First-principles data

| formula | space group | case | method | result |
|---|---|---|---|---|
| Al4AsSe3 | I4/mmm | - | DFT-PBEsol | frequency of the lowest Γ-point optical mode (negative values denote imaginary frequencies) 83.43 cm-1 |
| K2BeO2 | I4/mmm | - | BEEF-vdW | frequency of the lowest Γ-point optical mode (negative values denote imaginary frequencies) 84.65 cm-1 |
| NbZr2TiN4 | Pmm2 | - | DFT-PBEsol | frequency of the lowest Γ-point optical mode (negative values denote imaginary frequencies) 177.8 cm-1; λep 0.489; electron mean free path λ (300 K) 5.463 nm |
| BaMn2Sn2 | I4/mmm | - | DFT-HSE06 | frequency of the lowest Γ-point optical mode (negative values denote imaginary frequencies) 36.63 cm-1 |
| TaNbCo6Al4 | I4/mmm | -2.25% biaxial strain in the (001) plane | DFT-PBEsol | frequency of the lowest Γ-point optical mode (negative values denote imaginary frequencies) 105.3 cm-1 |
| BaBiAsO6 | P312 | - | r2SCAN+D3(BJ)-ATM | frequency of the lowest Γ-point optical mode (negative values denote imaginary frequencies) 92.78 cm-1; mean electronic dielectric constant ε∞ 3.811; long-wavelength refractive index n∞ averaged over polarisation directions 1.952; signed birefringence (nε − nω) -0.277 |
| Li2Hg2TeSe | C2/m | - | DFT-HSE06 | frequency of the lowest Γ-point optical mode (negative values denote imaginary frequencies) 16.47 cm-1 |
| SrPtH4 | Immm | - | DFT-PBEsol | frequency of the lowest Γ-point optical mode (negative values denote imaginary frequencies) 96.56 cm-1 |
| AuIn2 | Fm-3m | ε_[110] = +1.5%, uniaxial | CHGNet 0.3.0 (machine-learned potential) | frequency of the lowest Γ-point optical mode (negative values denote imaginary frequencies) 60.43 cm-1 |
| Ca2Rh3As | R-3m | - | DFT-r2SCAN | frequency of the lowest Γ-point optical mode (negative values denote imaginary frequencies) 91.60 cm-1 |
| HPbSeCl | C2/m | - | rVV10 | frequency of the lowest Γ-point optical mode (negative values denote imaginary frequencies) 29.54 cm-1 |
| InSnSb | P3m1 | - | SevenNet-l3i5 (machine-learned potential) | frequency of the lowest Γ-point optical mode (negative values denote imaginary frequencies) 61.32 cm-1 |
| Mn2BiS | R-3m | - | SevenNet-l3i5 (machine-learned potential) | frequency of the lowest Γ-point optical mode (negative values denote imaginary frequencies) 42.26 cm-1 |
| A15 Cr3Ge | - | - | DFT-PBEsol | frequency of the lowest Γ-point optical mode (negative values denote imaginary frequencies) 159.5 cm-1 |
| YAsSe4 | P-1 | at 0.5 GPa | rVV10 | frequency of the lowest Γ-point optical mode (negative values denote imaginary frequencies) 45.53 cm-1 |
| Cu2Ag5 | C2/m | in the Pt2Ag5 lattice | DFT-PBEsol | frequency of the lowest Γ-point optical mode (negative values denote imaginary frequencies) 64.52 cm-1 |
| MnGe | P6/mmm | - | DFT-r2SCAN | frequency of the lowest Γ-point optical mode (negative values denote imaginary frequencies) 142.7 cm-1 |
| Rb2AgNbO4 | I-42m | - | DFT-HSE06 | frequency of the lowest Γ-point optical mode (negative values denote imaginary frequencies) 28.81 cm-1 |
| YAg2Zn2 | I4/mmm | - | DFT-HSE06 | frequency of the lowest Γ-point optical mode (negative values denote imaginary frequencies) 89.04 cm-1 |
| Ba2CdH6 | P-3m1 | in the Ba2MgH6 lattice | DFT-r2SCAN | frequency of the lowest Γ-point optical mode (negative values denote imaginary frequencies) 84.14 cm-1; mean electronic dielectric constant ε∞ 5.240; long-wavelength refractive index n∞ averaged over polarisation directions 2.289 |
| ZnGeAsSb | Cc | - | DFT-r2SCAN | frequency of the lowest Γ-point optical mode (negative values denote imaginary frequencies) 62.96 cm-1 |
| ScZrN2 | P4/mmm | -1.5% uniaxial strain along [110], other dimensions held | PET-OMAD-S (machine-learned potential) | frequency of the lowest Γ-point optical mode (negative values denote imaginary frequencies) 243.2 cm-1 |
| Hg3S2Te | R3m | - | Stillinger-Weber (force field) | frequency of the lowest Γ-point optical mode (negative values denote imaginary frequencies) 37.23 cm-1 |
| NbAuLi | Cmme | - | PET-OMat-S (machine-learned potential) | frequency of the lowest Γ-point optical mode (negative values denote imaginary frequencies) 33.42 cm-1 |
| Xe | P63/mmc | - | sX-LDA | frequency of the lowest Γ-point optical mode (negative values denote imaginary frequencies) 23.69 cm-1 |
| Ti2W | I4/mmm | +1.5% biaxial strain in the (001) plane | vdW-DF2 | frequency of the lowest Γ-point optical mode (negative values denote imaginary frequencies) 153.3 cm-1 |
| CsCdYF6 | P312 | in the RbCdYF6 lattice | PET-MAD-S 1.6 (machine-learned potential) | frequency of the lowest Γ-point optical mode (negative values denote imaginary frequencies) 33.08 cm-1 |
| NiCu2Sn4 | C2/m | ε_[001] = +2%, uniaxial | DFT-PBEsol | frequency of the lowest Γ-point optical mode (negative values denote imaginary frequencies) 72.43 cm-1 |
| Sr2Cd4AlInSi2 | C2 | pressure: 1 GPa | DFT-PBEsol | frequency of the lowest Γ-point optical mode (negative values denote imaginary frequencies) 49.65 cm-1 |
| LaScGa2 | P4/mmm | - | DFT-r2SCAN | frequency of the lowest Γ-point optical mode (negative values denote imaginary frequencies) 83.03 cm-1 |
| BaMgBiF | P4/nmm | (001) plane strained biaxially by +2% | DFT-r2SCAN | frequency of the lowest Γ-point optical mode (negative values denote imaginary frequencies) 54.68 cm-1; mean electronic dielectric constant ε∞ 7.263; long-wavelength refractive index n∞ averaged over polarisation directions 2.695 |
| ZrTiAu8 | P4/m | - | DFT-PBEsol | frequency of the lowest Γ-point optical mode (negative values denote imaginary frequencies) 56.74 cm-1 |